Calculations on ZnN2H4Se in P21 with PET-OMAD-S (machine-learned potential) yield a formation energy of -0.34 eV per atom.